First-principles data

* cubic O4 Si1 Ti1 (F-43m): PBEsol mean electronic relative permittivity 2.611, long-wavelength refractive index (mean over directions) 1.616, birefringence (extraordinary less ordinary index) 0.000
* AgNO3 (R-3c): LDA mean electronic relative permittivity 3.793, long-wavelength refractive index (mean over directions) 1.948; vs experimental value: AgNO3 (Pbca): refractive index = 1.729 (at 589 nm)
* cubic Ba2 O6 Sn1 Zr1 (Fm-3m), +3.6% shear strain between [001] and [110]: PBEsol mean electronic relative permittivity 4.687, long-wavelength refractive index (mean over directions) 2.165, lowest optical phonon at the zone centre (negative if imaginary) -35.59 cm⁻¹
* tetragonal Ga1 N2 Sc1 (P-4m2): LDA mean electronic relative permittivity 6.585
* tetragonal Mg2 O6 Ti1 Zr1 (P4mm): PBEsol mean electronic relative permittivity 4.013, long-wavelength refractive index (mean over directions) 2.003, birefringence (extraordinary less ordinary index) -0.030
* cubic Al1 P1 (F-43m), on the lattice of AlAs: LDA mean electronic relative permittivity 8.685, long-wavelength refractive index (mean over directions) 2.947, birefringence (extraordinary less ordinary index) 0.000; vs experimental value: unstrained Al1 P1 (F-43m): refractive index = 3.03 (near band-gap wavelength); unstrained Al1 P1 (cubic, F-43m): electronic permittivity = 7.6
* orthorhombic In1 O4 Ta1 (Cmmm): PBE mean electronic relative permittivity 5.011, long-wavelength refractive index (mean over directions) 2.239, lowest optical phonon at the zone centre (negative if imaginary) -39.58 cm⁻¹
* ScInGaN3 (P3m1): LDA mean electronic relative permittivity 9.551, long-wavelength refractive index (mean over directions) 3.091